Relaxed structures from a DFT study of a Ga vacancy near the interface of SiO2 on the polar faces of GaN

They can include metastable forms and reference structures, such as a clean host or a free molecule. Learned potentials proposed many of the starting structures, and made any amorphous part.

A periodic cell (Ga78H6N75O73Si33, net moment 3 μB), relaxed in r2SCAN:
265
Lattice="11.4786 0 0 -0.4415 11.4701 0 0.483 -0.349 25.1699" pbc="T T T"
N 2.292 8.884 0.425
N 8.455 7.24 0.504
N 4.591 11.149 0.586
N 9.376 4.217 0.692
N 6.245 4.919 0.731
N 3.216 5.771 0.706
N 0.108 6.514 0.708
N 5.408 8.05 0.673
N 1.885 0.499 0.843
N 1.005 3.507 0.84
N 10.707 9.601 0.817
N 7.721 10.389 0.828
N 10.312 1.224 0.897
N 7.195 1.963 0.88
N 4.107 2.763 0.952
Ga 1.871 7.098 1.249
Ga 10.249 7.773 1.244
Ga 4.067 9.385 1.199
Ga 3.719 0.922 1.333
Ga 8.01 5.468 1.254
Ga 7.195 8.585 1.313
Ga 1.024 10.128 1.314
Ga 6.756 0.151 1.363
Ga 8.974 2.467 1.426
Ga 2.759 4.034 1.426
Ga 11.116 4.775 1.355
Ga 4.993 6.24 1.355
Ga 0.561 1.743 1.491
Ga 5.878 3.223 1.508
Ga 9.452 10.926 1.482
N 8.06 5.535 3.244
N 1.891 7.088 3.231
N 10.248 7.819 3.235
N 4.087 9.36 3.2
N 6.751 0.166 3.324
N 3.68 0.934 3.316
N 11.144 4.765 3.316
N 4.984 6.296 3.298
N 7.188 8.578 3.266
N 1.018 10.112 3.276
N 0.583 1.722 3.411
N 8.951 2.479 3.379
N 5.87 3.232 3.422
N 2.765 4.018 3.359
N 9.418 10.888 3.406
Ga 1.915 0.421 3.949
Ga 3.209 5.816 3.926
Ga 0.117 6.567 3.893
Ga 8.506 7.3 3.922
Ga 5.408 8.094 3.897
Ga 2.348 8.854 3.917
Ga 10.738 9.581 3.941
Ga 7.633 10.362 3.948
Ga 4.545 11.121 3.943
Ga 10.288 1.213 4.012
Ga 7.191 1.942 3.999
Ga 4.088 2.722 3.987
Ga 0.999 3.517 3.991
Ga 9.373 4.281 3.957
Ga 6.317 5.037 3.96
N 1.904 0.428 5.903
N 7.182 1.963 5.938
N 4.092 2.742 5.938
N 1.002 3.509 5.927
N 9.373 4.287 5.913
N 6.313 5.046 5.907
N 3.223 5.815 5.871
N 0.123 6.57 5.869
N 8.506 7.315 5.888
N 5.423 8.096 5.874
N 2.354 8.861 5.875
N 10.743 9.599 5.899
N 7.634 10.373 5.9
N 4.555 11.133 5.902
N 10.291 1.209 5.958
Ga 3.666 0.939 6.535
Ga 8.946 2.493 6.538
Ga 2.767 4.045 6.535
Ga 11.149 4.783 6.521
Ga 4.987 6.325 6.525
Ga 1.901 7.079 6.502
Ga 10.267 7.831 6.536
Ga 7.176 8.592 6.525
Ga 1.028 10.121 6.544
Ga 9.407 10.87 6.53
Ga 6.759 0.175 6.555
Ga 0.6 1.712 6.552
Ga 5.871 3.266 6.553
Ga 8.054 5.551 6.587
Ga 4.118 9.353 6.583
N 4.95 6.118 8.448
N 1.906 7.078 8.442
N 7.372 8.658 8.448
N 6.779 0.197 8.514
N 3.664 0.971 8.486
N 0.619 1.709 8.518
N 8.939 2.492 8.471
N 5.874 3.277 8.509
N 2.745 4.064 8.474
N 11.147 4.771 8.467
N 10.258 7.842 8.509
N 4.041 9.445 8.499
N 1.02 10.14 8.513
N 9.425 10.881 8.483
N 8.046 5.541 8.562
Ga 10.281 1.223 9.036
Ga 0.152 6.556 9.043
Ga 4.073 2.785 9.057
Ga 1.004 3.523 9.124
Ga 9.393 4.251 9.14
Ga 2.341 8.831 9.123
Ga 10.75 9.628 9.145
Ga 4.566 11.176 9.104
Ga 1.945 0.427 9.177
Ga 7.186 1.99 9.151
Ga 3.203 5.833 9.196
Ga 8.486 7.302 9.207
Ga 7.663 10.41 9.186
Ga 6.301 5.03 9.281
N 10.288 1.228 10.94
N 4.028 2.804 10.942
N 0.185 6.563 10.949
N 7.163 1.978 11.106
N 0.968 3.504 11.106
N 9.385 4.222 11.064
N 3.239 5.82 11.113
N 2.376 8.829 11.064
N 7.749 10.398 11.123
N 4.561 11.185 11.074
N 8.519 7.315 11.201
N 10.82 9.597 11.151
N 1.975 0.444 11.271
N 6.253 4.996 11.291
Ga 4.147 9.364 11.375
Ga 0.544 1.686 11.502
Ga 10.344 7.784 11.463
Ga 6.805 0.18 11.728
Ga 3.795 1.084 11.733
Ga 8.957 2.446 11.729
Ga 5.756 3.144 11.74
Ga 11.135 4.826 11.66
N 5.495 8.085 11.661
Ga 9.535 10.945 11.72
Ga 2.75 4.041 11.778
Ga 8.076 5.47 11.803
Ga 1.902 7.051 11.825
Ga 1.113 10.077 11.903
Ga 4.911 6.246 12.043
Ga 7.323 8.678 11.968
O 4.892 2.038 13.197
O 10.758 0.029 13.31
H 2.717 3.955 13.299
O 11.006 5.484 13.34
H 1.733 6.971 13.329
O 6.147 11.249 13.446
O 8.964 1.956 13.471
O 8.35 5.254 13.552
O 1.423 9.686 13.635
O 7.508 8.988 13.752
O 4.765 6.263 13.868
Si 9.763 0.838 14.334
Si 9.753 5.376 14.335
Si 7.007 10.361 14.478
Si 4.942 2.399 14.813
O 6.093 3.559 14.898
Si 2.329 9.445 14.935
O 3.162 8.053 14.952
O 3.443 10.637 14.951
O 8.307 11.212 14.978
Si 3.89 6.626 15.186
O 3.48 2.913 15.281
O 9.935 4.104 15.294
O 9.711 6.717 15.275
O 2.746 5.468 15.386
O 10.633 1.56 15.494
O 5.364 1.153 15.74
O 5.967 10.155 15.718
O 0.928 3.464 15.773
Si 2.454 3.978 15.956
O 7.42 5.728 16.034
Si 4.632 11.041 15.982
Si 10.865 3.058 16.075
Si 6.808 4.214 16.209
O 1.455 9.51 16.28
Si 8.583 6.83 16.422
O 4.767 6.725 16.586
O 8.201 8.404 16.639
O 7.865 3.156 16.815
O 10.44 9.851 16.887
O 5.621 4.375 17.308
O 2.685 4.004 17.533
Si 0.444 9.571 17.51
Si 8.963 9.561 17.5
O 4.117 10.781 17.49
O 10.348 3.094 17.63
O 8.011 10.852 17.732
Si 5.275 5.856 17.885
O 9.144 6.364 17.873
Si 8.792 3.061 18.151
O 0.492 8.162 18.333
O 0.887 10.788 18.509
O 6.62 6.344 18.699
O 8.49 1.698 18.948
Si 2.735 4.803 18.919
Si 4.779 -0.206 19.02
Si 7.921 0.194 19.047
O 4.075 5.723 18.959
O 9.319 9.088 19.018
O 1.446 5.764 19.104
Si 8.157 5.886 19.072
O 6.33 0.188 19.167
O 8.369 4.276 19.152
O 3.926 1.153 19.271
Si 0.982 7.24 19.574
O 2.785 3.618 19.997
O 3.912 10.036 20.009
Si 1.122 -0.196 20.05
O 2.273 7.942 20.249
Si 3.066 2.065 20.308
O 1.612 1.318 20.351
Si 9.383 10.021 20.35
O 8.047 10.922 20.383
O 10.598 11.087 20.402
O 8.613 6.562 20.464
O 11.247 7.032 20.652
Si 2.791 9.313 20.934
O 1.529 10.32 21.039
Si 9.791 7.3 21.294
O 9.538 8.891 21.479
O 3.943 2.189 21.659
O 5.344 0.05 22.317
O 3.214 8.926 22.462
Si 4.832 1.488 22.791
O 9.671 6.732 22.835
O 5.733 8.977 23.384
O 4.909 4.478 23.502
O 11.073 4.586 23.533
O 2.321 5.08 23.548
O 1.086 7.679 23.518
O 9.768 2.24 23.614
O 6.05 2.254 23.552
O 8.361 4.426 23.622
O 6.979 6.582 23.646
O 1.123 1.224 23.726
O 7.791 -0.228 23.788
O 4.285 6.927 23.787
Si 2.264 8.726 23.777
O 8.331 8.656 23.81
Ga 5.604 10.716 23.758
O 9.919 10.674 23.809
O 3.704 1.052 23.947
Ga 6.601 4.022 23.948
Ga 0.747 5.92 23.913
Si 8.533 7.07 23.932
O 1.634 10.232 23.865
Si 9.79 3.782 24.035
Ga 10.859 0.916 24.09
Si 3.773 5.406 24.077
Si 5.739 7.58 24.07
Si 8.451 10.191 24.225
Si 2.311 0.308 24.252
H 7.654 1.585 25.023
H 1.494 3.107 24.986
H 11.137 9.37 24.97
H 4.666 2.441 25.106

A periodic cell (Ga78H6N75O73Si33, charge +3), relaxed in r2SCAN:
265
Lattice="11.4786 0 0 -0.4415 11.4701 0 0.483 -0.349 25.1699" pbc="T T T"
N 2.306 8.854 0.405
N 8.468 7.21 0.492
N 4.602 11.124 0.58
N 9.388 4.193 0.684
N 6.257 4.898 0.719
N 3.229 5.742 0.692
N 0.121 6.488 0.693
N 5.417 8.022 0.653
N 1.897 0.474 0.823
N 1.015 3.481 0.832
N 10.715 9.572 0.806
N 7.73 10.365 0.826
N 10.322 1.197 0.887
N 7.205 1.941 0.872
N 4.113 2.735 0.935
Ga 8.024 5.445 1.244
Ga 1.882 7.072 1.229
Ga 10.259 7.744 1.227
Ga 4.075 9.355 1.177
Ga 3.725 0.896 1.317
Ga 11.127 4.751 1.34
Ga 5.002 6.219 1.339
Ga 7.205 8.558 1.289
Ga 1.035 10.1 1.285
Ga 6.769 0.129 1.352
Ga 8.986 2.443 1.413
Ga 2.767 4.009 1.413
Ga 0.572 1.716 1.472
Ga 5.884 3.201 1.49
Ga 9.463 10.899 1.467
N 8.065 5.508 3.236
N 1.896 7.059 3.221
N 10.254 7.79 3.226
N 7.193 8.551 3.249
N 4.09 9.335 3.188
N 6.757 0.143 3.314
N 3.679 0.911 3.304
N 11.149 4.739 3.307
N 4.987 6.271 3.286
N 1.022 10.088 3.257
N 0.584 1.694 3.401
N 8.957 2.454 3.373
N 5.87 3.208 3.41
N 2.769 3.992 3.352
N 9.421 10.863 3.397
Ga 1.917 0.392 3.935
Ga 9.379 4.255 3.945
Ga 6.321 5.013 3.947
Ga 3.215 5.789 3.914
Ga 0.121 6.538 3.882
Ga 8.508 7.274 3.906
Ga 5.417 8.067 3.875
Ga 2.348 8.826 3.892
Ga 10.744 9.553 3.919
Ga 7.637 10.332 3.932
Ga 4.551 11.099 3.915
Ga 10.291 1.184 4.004
Ga 7.195 1.92 3.983
Ga 4.09 2.696 3.976
Ga 1.002 3.489 3.976
N 1.896 0.403 5.898
N 7.177 1.946 5.927
N 4.083 2.718 5.936
N 0.997 3.48 5.916
N 9.371 4.265 5.905
N 6.313 5.023 5.897
N 3.22 5.785 5.869
N 0.12 6.539 5.871
N 8.5 7.29 5.875
N 5.422 8.072 5.855
N 2.339 8.84 5.86
N 10.739 9.573 5.882
N 7.631 10.347 5.89
N 4.552 11.125 5.876
N 10.286 1.181 5.958
Ga 6.758 0.156 6.536
Ga 3.655 0.914 6.528
Ga 0.594 1.69 6.549
Ga 8.94 2.473 6.527
Ga 5.862 3.247 6.542
Ga 2.752 4.015 6.532
Ga 11.146 4.747 6.516
Ga 4.986 6.299 6.539
Ga 1.899 7.056 6.48
Ga 10.255 7.81 6.517
Ga 7.176 8.568 6.545
Ga 4.112 9.343 6.526
Ga 1.009 10.103 6.536
Ga 9.404 10.836 6.526
Ga 8.052 5.529 6.582
N 4.962 6.121 8.437
N 1.919 7.056 8.444
N 7.358 8.627 8.445
N 4.017 9.473 8.421
N 6.782 0.175 8.496
N 3.644 0.936 8.486
N 0.609 1.684 8.514
N 8.931 2.474 8.46
N 5.857 3.255 8.499
N 2.708 4.013 8.486
N 11.144 4.725 8.475
N 10.253 7.808 8.485
N 0.991 10.119 8.525
N 9.439 10.831 8.482
N 8.04 5.521 8.556
Ga 10.271 1.191 9.016
Ga 0.131 6.521 8.974
Ga 7.184 1.967 9.134
Ga 4.066 2.755 9.053
Ga 9.376 4.233 9.135
Ga 3.251 5.774 9.13
Ga 2.36 8.845 9.051
Ga 4.575 11.158 9.095
Ga 1.914 0.415 9.207
Ga 0.974 3.468 9.19
Ga 8.473 7.292 9.217
Ga 10.731 9.553 9.194
Ga 7.656 10.358 9.177
Ga 6.283 5.035 9.263
N 10.245 1.196 10.894
N 3.996 2.779 10.939
N 0.217 6.537 10.883
N 2.415 8.854 11.035
N 7.139 1.964 11.083
N 9.373 4.222 11.077
N 3.254 5.77 11.119
N 7.755 10.374 11.114
N 4.561 11.166 11.062
N 0.913 3.443 11.223
N 8.527 7.272 11.185
N 10.804 9.496 11.238
N 1.944 0.416 11.287
N 6.218 4.972 11.288
Ga 1.946 7.064 11.338
Ga 4.234 9.331 11.389
Ga 11.111 4.837 11.647
N 5.523 8.067 11.555
Ga 6.812 0.161 11.711
Ga 3.776 1.047 11.707
Ga 0.438 1.578 11.716
Ga 8.933 2.426 11.676
Ga 5.733 3.123 11.725
Ga 10.337 7.628 11.698
Ga 9.54 10.919 11.686
Ga 2.727 3.984 11.806
Ga 8.031 5.46 11.787
Ga 7.295 8.626 11.929
Ga 1.101 10.056 11.874
Ga 4.952 6.316 11.997
O 10.712 6.061 13.106
O 10.968 0.323 13.195
O 4.89 2.01 13.181
H 2.778 3.99 13.333
O 8.95 1.996 13.433
O 6.211 11.219 13.435
O 8.24 5.303 13.567
O 1.48 9.558 13.599
O 7.605 8.945 13.706
O 4.615 6.484 13.838
Si 9.827 0.933 14.269
Si 9.65 5.573 14.277
Si 7.128 10.327 14.414
Si 4.96 2.344 14.797
O 8.496 11.153 14.79
O 6.035 3.577 14.899
O 3.635 10.332 14.938
O 10.191 4.239 14.987
Si 2.263 9.517 14.973
Si 3.905 6.499 15.246
O 2.696 7.816 15.246
O 3.497 2.792 15.328
O 9.635 6.806 15.323
O 2.791 5.341 15.409
O 10.571 1.658 15.496
O 5.393 1.064 15.664
H 1.952 7.432 15.744
O 6.142 10.147 15.707
O 0.979 3.403 15.767
Si 10.875 3.17 15.988
Si 2.494 3.852 16.018
O 7.353 5.791 16.032
Si 4.77 10.954 15.972
Si 6.771 4.26 16.189
O 1.402 9.746 16.277
Si 8.502 6.894 16.469
O 4.742 6.747 16.611
O 7.889 3.241 16.73
O 8.132 8.458 16.699
O 10.395 9.871 16.841
O 5.599 4.401 17.308
O 10.325 3.322 17.514
Si 0.374 9.645 17.526
Si 8.933 9.62 17.514
O 4.204 10.753 17.468
O 2.688 3.968 17.587
O 7.989 10.915 17.704
Si 5.263 5.864 17.933
O 9.101 6.405 17.888
Si 8.796 3.15 18.088
O 0.537 8.167 18.201
O 0.779 10.815 18.566
O 6.592 6.379 18.725
O 8.556 1.761 18.851
Si 4.798 -0.158 18.995
Si 7.926 0.284 19.016
Si 2.709 4.813 18.955
O 4.044 5.744 18.971
O 9.366 9.194 19.023
O 6.331 0.318 19.141
O 8.322 4.307 19.128
O 1.43 5.8 19.081
Si 8.131 5.917 19.097
O 3.878 1.169 19.203
Si 0.972 7.294 19.52
O 2.775 3.648 20.046
O 3.94 10.091 19.997
Si 1.094 -0.153 20.115
O 2.26 8.019 20.172
Si 3.055 2.078 20.285
O 1.591 1.364 20.357
Si 9.361 10.094 20.386
O 8.037 11.013 20.355
O 8.597 6.585 20.479
O 10.59 11.132 20.538
O 11.219 7.148 20.579
Si 2.808 9.354 20.908
O 1.567 10.381 21.055
Si 9.776 7.353 21.284
O 9.453 8.928 21.485
O 3.97 2.151 21.614
O 5.429 0.055 22.303
O 3.228 8.92 22.426
Si 4.839 1.473 22.764
O 9.703 6.751 22.817
O 5.722 8.953 23.367
O 6.041 2.264 23.53
O 4.931 4.452 23.478
O 11.09 4.558 23.519
O 2.334 5.027 23.541
O 1.119 7.637 23.481
O 9.765 2.212 23.619
O 8.393 4.426 23.606
O 6.99 6.546 23.627
O 1.134 1.196 23.711
Si 2.282 8.696 23.744
O 7.802 -0.25 23.789
O 4.299 6.888 23.758
O 8.31 8.625 23.822
O 9.929 10.64 23.809
Ga 5.619 10.685 23.767
O 3.723 0.995 23.903
Ga 6.635 4.05 23.933
Ga 0.765 5.888 23.892
Si 8.549 7.039 23.916
O 1.636 10.194 23.856
Si 9.809 3.758 24.025
Si 5.751 7.551 24.048
Ga 10.868 0.886 24.065
Si 3.781 5.372 24.064
Si 2.318 0.272 24.229
Si 8.46 10.161 24.221
H 7.678 1.561 25.015
H 1.506 3.082 24.977
H 11.142 9.342 24.958
H 4.671 2.416 25.089

A periodic cell (Ga78H6N75O73Si33, charge +1, net moment 2 μB), relaxed in r2SCAN:
265
Lattice="11.4786 0 0 -0.4415 11.4701 0 0.483 -0.349 25.1699" pbc="T T T"
N 2.305 8.897 0.411
N 8.471 7.255 0.497
N 4.605 11.167 0.575
N 9.392 4.235 0.684
N 6.259 4.937 0.719
N 3.228 5.787 0.701
N 0.122 6.53 0.706
N 5.423 8.066 0.662
N 1.904 0.519 0.824
N 1.02 3.527 0.834
N 10.724 9.62 0.805
N 7.737 10.405 0.816
N 10.327 1.241 0.886
N 7.211 1.982 0.865
N 4.122 2.782 0.941
Ga 8.025 5.484 1.244
Ga 1.885 7.115 1.242
Ga 10.265 7.793 1.234
Ga 4.08 9.402 1.184
Ga 6.773 0.171 1.348
Ga 3.735 0.942 1.322
Ga 5.007 6.256 1.344
Ga 7.21 8.602 1.3
Ga 1.042 10.148 1.299
Ga 8.989 2.485 1.414
Ga 2.773 4.051 1.421
Ga 11.129 4.792 1.351
Ga 0.576 1.761 1.476
Ga 5.894 3.242 1.495
Ga 9.468 10.944 1.469
N 8.075 5.556 3.236
N 1.905 7.11 3.226
N 10.264 7.841 3.228
N 4.1 9.382 3.187
N 6.768 0.19 3.308
N 3.694 0.959 3.303
N 11.159 4.788 3.315
N 4.998 6.317 3.289
N 7.204 8.599 3.254
N 1.034 10.136 3.263
N 0.597 1.746 3.4
N 8.967 2.503 3.369
N 5.886 3.254 3.41
N 2.78 4.042 3.357
N 9.434 10.912 3.394
Ga 1.93 0.447 3.933
Ga 9.386 4.302 3.948
Ga 6.332 5.059 3.948
Ga 3.224 5.84 3.918
Ga 0.132 6.59 3.885
Ga 8.521 7.322 3.908
Ga 5.423 8.117 3.878
Ga 2.362 8.877 3.904
Ga 10.752 9.605 3.925
Ga 7.648 10.385 3.929
Ga 4.561 11.146 3.922
Ga 10.302 1.237 3.998
Ga 7.207 1.966 3.986
Ga 4.105 2.745 3.974
Ga 1.013 3.539 3.981
N 1.918 0.46 5.891
N 10.305 1.238 5.949
N 7.2 1.993 5.928
N 4.11 2.772 5.93
N 1.016 3.536 5.925
N 9.389 4.313 5.911
N 6.329 5.072 5.9
N 3.237 5.845 5.873
N 0.139 6.597 5.873
N 8.521 7.338 5.878
N 5.437 8.123 5.853
N 2.364 8.885 5.866
N 10.753 9.627 5.889
N 7.648 10.401 5.882
N 4.572 11.167 5.878
Ga 6.774 0.203 6.534
Ga 3.685 0.965 6.516
Ga 0.611 1.739 6.538
Ga 8.961 2.519 6.531
Ga 5.89 3.293 6.542
Ga 2.784 4.069 6.515
Ga 11.162 4.809 6.509
Ga 5.009 6.357 6.505
Ga 1.915 7.109 6.494
Ga 10.276 7.86 6.519
Ga 7.187 8.621 6.496
Ga 1.038 10.153 6.514
Ga 9.416 10.9 6.512
Ga 8.069 5.576 6.577
Ga 4.136 9.39 6.566
N 4.982 6.139 8.436
N 7.405 8.691 8.418
N 6.795 0.23 8.492
N 3.68 1.009 8.471
N 0.628 1.746 8.517
N 8.956 2.522 8.472
N 5.894 3.309 8.507
N 2.762 4.091 8.465
N 11.162 4.804 8.471
N 1.92 7.113 8.473
N 10.267 7.872 8.507
N 4.09 9.464 8.461
N 1.021 10.18 8.491
N 9.432 10.914 8.468
N 8.066 5.564 8.562
Ga 10.29 1.247 9.031
Ga 4.096 2.81 9.038
Ga 0.141 6.588 9.012
Ga 2.397 8.919 9.034
Ga 1.962 0.463 9.136
Ga 7.201 2.01 9.141
Ga 1.022 3.557 9.109
Ga 9.409 4.275 9.142
Ga 3.244 5.843 9.142
Ga 10.756 9.667 9.112
Ga 4.58 11.186 9.061
Ga 8.487 7.328 9.199
Ga 7.668 10.441 9.173
Ga 6.327 5.057 9.283
N 10.309 1.251 10.945
N 4.047 2.839 10.929
N 0.179 6.609 10.985
N 2.418 8.915 11.031
N 4.582 11.21 11.034
N 7.184 1.999 11.107
N 0.998 3.547 11.103
N 9.421 4.248 11.076
N 3.265 5.846 11.131
N 10.834 9.638 11.121
N 7.76 10.419 11.104
N 8.533 7.333 11.188
N 1.992 0.475 11.268
N 6.272 5.022 11.312
Ga 4.268 9.357 11.32
Ga 1.944 7.136 11.371
Ga 10.316 7.856 11.448
Ga 0.567 1.725 11.459
N 5.532 8.1 11.557
Ga 6.815 0.189 11.716
Ga 3.826 1.094 11.679
Ga 8.975 2.463 11.732
Ga 5.779 3.168 11.72
Ga 11.158 4.838 11.695
Ga 9.525 10.964 11.714
Ga 2.777 4.048 11.781
Ga 8.103 5.5 11.799
Ga 1.11 10.123 11.844
Ga 7.272 8.686 11.946
Ga 4.984 6.371 12.005
O 4.896 2.012 13.168
O 10.729 -0.022 13.331
H 2.762 3.994 13.305
O 11.124 5.485 13.4
O 6.15 11.196 13.429
O 8.985 1.959 13.474
O 8.442 5.263 13.541
O 1.37 9.533 13.573
O 7.639 9.005 13.715
O 4.669 6.361 13.869
Si 9.749 0.818 14.339
Si 9.825 5.364 14.354
Si 7.047 10.323 14.447
Si 4.941 2.305 14.785
O 6.067 3.488 14.921
Si 2.183 9.45 14.927
O 3.53 10.3 14.917
O 8.271 11.238 15.011
O 2.663 7.742 15.089
Si 3.897 6.435 15.237
O 3.469 2.779 15.287
O 9.973 4.08 15.307
O 9.752 6.684 15.323
H 1.854 7.25 15.322
O 2.743 5.31 15.41
O 10.619 1.515 15.516
O 5.311 1.005 15.655
O 6.009 10.047 15.69
O 0.925 3.361 15.84
Si 2.456 3.81 16.007
O 7.409 5.686 16.012
Si 4.667 10.897 15.958
Si 10.842 3 16.109
Si 6.8 4.173 16.21
O 1.352 9.611 16.26
Si 8.578 6.78 16.431
O 4.703 6.7 16.622
O 8.169 8.343 16.655
O 7.849 3.121 16.827
O 10.365 9.84 16.873
O 5.596 4.358 17.289
Si 8.896 9.528 17.506
Si 0.351 9.589 17.529
O 4.1 10.706 17.455
O 2.732 3.906 17.566
O 10.316 3.05 17.658
O 7.919 10.796 17.738
Si 5.256 5.807 17.929
O 9.121 6.3 17.882
Si 8.761 3.015 18.177
O 0.49 8.139 18.261
O 0.801 10.787 18.526
O 6.6 6.307 18.711
Si 2.701 4.746 18.936
Si 4.714 -0.224 18.986
O 8.447 1.647 18.954
O 1.422 5.738 19.015
O 4.052 5.659 18.987
O 9.307 9.079 19.016
Si 7.852 0.152 19.056
Si 8.14 5.842 19.093
O 6.26 0.176 19.155
O 3.85 1.138 19.192
O 8.328 4.23 19.174
Si 0.961 7.21 19.523
O 2.687 3.578 20.025
O 3.823 10.04 19.982
Si 1.059 -0.232 20.09
O 2.266 7.89 20.186
Si 3.044 2.027 20.304
O 1.611 1.249 20.42
Si 9.336 10.007 20.359
O 7.973 10.868 20.383
O 10.525 11.104 20.418
O 8.599 6.535 20.469
O 11.226 7.016 20.594
Si 2.738 9.263 20.911
O 1.423 10.202 21.023
Si 9.786 7.282 21.285
O 9.529 8.87 21.468
O 4.003 2.173 21.589
O 5.343 0.042 22.315
O 3.199 8.88 22.419
Si 4.859 1.498 22.768
O 9.684 6.73 22.827
O 5.733 8.986 23.368
O 6.083 2.265 23.511
O 4.913 4.473 23.502
O 11.09 4.599 23.524
O 2.331 5.103 23.536
O 1.075 7.703 23.52
O 9.78 2.255 23.605
O 8.377 4.442 23.614
O 6.992 6.593 23.634
O 1.133 1.232 23.708
O 7.806 -0.221 23.771
O 4.303 6.931 23.778
Si 2.273 8.732 23.764
O 8.346 8.664 23.799
O 1.695 10.258 23.833
Ga 5.62 10.724 23.754
O 9.934 10.685 23.792
O 3.711 1.11 23.917
Ga 6.615 4.034 23.934
Ga 0.757 5.936 23.914
Si 8.547 7.078 23.927
Si 9.805 3.797 24.027
Ga 10.87 0.928 24.08
Si 3.784 5.415 24.073
Si 5.753 7.592 24.06
Si 2.335 0.335 24.234
Si 8.468 10.201 24.214
H 7.672 1.606 25.008
H 1.509 3.132 24.979
H 11.15 9.386 24.957
H 4.668 2.463 25.094
